Computed values

The (100) surface of Cd5S4Te in I-4m2 (6.3 Å film) was studied in r²SCAN+rVV10, where its ionization potential equals 5.43 eV.